Simulation summary

## OH-terminated amorphous SiO2 (4.1 OH nm⁻²), MoO2Cl2 adsorbed on a full inhibitor layer of methanesulfonic acid (bound by MeSO3H + OH* → CH3SO3* + H2O; 3.4 per nm²), less one molecule per cell,, surface cell area 1.45 nm²
r2SCAN+rVV10 results
remark: not checked against measurements; one patch of a glass that a learned potential made; the slab has a lower form
molecular ΔE_ads (negative for binding): -0.71 eV